First-principles data

When FeAs2 (Pnnm) is calculated with HSE06 + spin-orbit coupling, the undoped conductivity over relaxation time (a, 600 K) is 3.2e-05 ×10¹⁸ per Ω m s, the undoped conductivity over relaxation time (b, 600 K) is 3.8e-05 ×10¹⁸ per Ω m s, the undoped conductivity over relaxation time (c, 600 K) is 3.9e-05 ×10¹⁸ per Ω m s and the undoped conductivity over relaxation time (c, 900 K) is 0.0054 ×10¹⁸ per Ω m s.

We ran r2SCAN + spin-orbit coupling on Ba2MgUO6 (Fm-3m) (remark: The undoped crystal's own electrons and holes change the coefficient by 10 μV/K or more up to 10¹⁸ per cm³ at 900 K, and the second set's often at heavier doping and lower temperature too. Those values hang on the gap, and on giving electrons and holes the same relaxation time. r2SCAN usually makes a gap too narrow. HSE06 gives these bands a gap of 3.63 eV; The electrons are so heavy that they may hop rather than move in bands, which the calculation assumes) and found that its undoped conductivity over relaxation time (900 K) is 8.2e-05 ×10¹⁸ per Ω m s.

When BaPd2S4 (P21/m, monoclinic) is calculated with HSE06 + spin-orbit coupling, the undoped conductivity over relaxation time (best conducting, 900 K) is 0.00026 ×10¹⁸ per Ω m s, the undoped conductivity over relaxation time (second, 900 K) is 0.00012 ×10¹⁸ per Ω m s and the undoped conductivity over relaxation time (third, 900 K) is 0.00010 ×10¹⁸ per Ω m s.

We ran r2SCAN + spin-orbit coupling on La3BiO3 (C2/m, monoclinic) (remark: The undoped crystal's own electrons and holes change the coefficient by 10 μV/K or more up to 10¹⁸ per cm³ at 600 K and up to 10¹⁹ at 900 K, and the second set's often at heavier doping and lower temperature too. Those values hang on the gap, and on giving electrons and holes the same relaxation time. r2SCAN usually makes a gap too narrow) and found that its undoped conductivity over relaxation time (300 K) is 9.2e-06 ×10¹⁸ per Ω m s.

When orthorhombic FeTe2 is calculated with HSE06 + spin-orbit coupling, the undoped conductivity over relaxation time (600 K) is 0.00028 ×10¹⁸ per Ω m s and the undoped conductivity over relaxation time (900 K) is 0.019 ×10¹⁸ per Ω m s.

We ran r2SCAN + spin-orbit coupling on InAl3Te4 (P63mc) (remark: The undoped crystal's own electrons and holes change the coefficient by 10 μV/K or more up to 10¹⁸ per cm³ at 900 K, and the second set's often at heavier doping and lower temperature too. Those values hang on the gap, and on giving electrons and holes the same relaxation time. r2SCAN usually makes a gap too narrow. HSE06 gives these bands a gap of 1.27 eV) and found that its undoped conductivity over relaxation time (600 K) is 0.00046 ×10¹⁸ per Ω m s and its undoped conductivity over relaxation time (900 K) is 0.020 ×10¹⁸ per Ω m s.

When PbO (Pnma) is calculated with r2SCAN + spin-orbit coupling, the undoped conductivity over relaxation time (a, 900 K) is 4.1e-05 ×10¹⁸ per Ω m s, the undoped conductivity over relaxation time (b, 900 K) is 5.4e-05 ×10¹⁸ per Ω m s and the undoped conductivity over relaxation time (c, 900 K) is 6.4e-05 ×10¹⁸ per Ω m s.

We ran r2SCAN + spin-orbit coupling on Sc2S3 (C2/c, monoclinic) and found that its undoped conductivity over relaxation time (600 K) is 1.2e-05 ×10¹⁸ per Ω m s.